DFT results

Crystal; Symmetry; Method; Mean bond length between the Lu site and its 6 nearest neighbours [Å]
Rb2LuSbTe4; P2/m; DFT-r2SCAN; 3.062
Rb2InLuS4; P2/m; DFT-r2SCAN; 2.709
LuScGe2O7; C2; DFT-r2SCAN; 2.242
Lu2Si2O7; P21/c; DFT-r2SCAN; 2.228